First-principles data

When Co4GaAl3 (space group Im-3m, #229) is calculated with r2SCAN, the root mean square Fermi velocity is 6.38 10⁵ m/s, the ω_p,a is 4.25 eV, the plasma energy along the b direction is 4.25 eV and the intraband plasma frequency for c-axis polarisation is 4.25 eV.
We ran r2SCAN on Ni2Si (space group Pnma) and found that its root mean square Fermi velocity is 3.98 10⁵ m/s, its ω_p,a is 4.44 eV, its plasma energy along the b direction is 4.54 eV and its intraband plasma frequency for c-axis polarisation is 4.22 eV.
When MoBe2 (space group P6_3/mmc, #194) is calculated with r2SCAN, the root mean square Fermi velocity is 3.89 10⁵ m/s, the ω_p,a is 2.61 eV, the plasma energy along the b direction is 2.61 eV and the intraband plasma frequency for c-axis polarisation is 3.23 eV.
When full-Heusler Co2FeAl is calculated with r2SCAN, the root mean square Fermi velocity is 7.96 10⁵ m/s, the ω_p,a is 5.71 eV, the plasma energy along the b direction is 5.71 eV and the intraband plasma frequency for c-axis polarisation is 5.71 eV.
When Fe5Al6 (space group Immm) is calculated with r2SCAN, the root mean square Fermi velocity is 2.54 10⁵ m/s, the ω_p,a is 2.84 eV, the plasma energy along the b direction is 1.61 eV and the intraband plasma frequency for c-axis polarisation is 1.95 eV.
When CsCl-type nickel beryllide is calculated with r2SCAN, the root mean square Fermi velocity is 4.92 10⁵ m/s, the ω_p,a is 6.59 eV, the plasma energy along the b direction is 6.59 eV and the intraband plasma frequency for c-axis polarisation is 6.59 eV.
When V2Ru3Ir3 (space group P-6m2, #187) is calculated with r2SCAN, the root mean square Fermi velocity is 2.93 10⁵ m/s, the ω_p,a is 3.66 eV, the plasma energy along the b direction is 3.66 eV and the intraband plasma frequency for c-axis polarisation is 4.50 eV.
We ran r2SCAN on MnAl2 (space group C2/c, #15) and found that its root mean square Fermi velocity is 3.82 10⁵ m/s, its ω_p,a is 3.03 eV, its plasma energy along the b direction is 2.28 eV and its intraband plasma frequency for c-axis polarisation is 3.21 eV.
When MnFeCo2 (space group P4/mmm, #123) is calculated with r2SCAN, the root mean square Fermi velocity is 5.36 10⁵ m/s, the ω_p,a is 4.42 eV, the plasma energy along the b direction is 4.42 eV and the intraband plasma frequency for c-axis polarisation is 4.60 eV.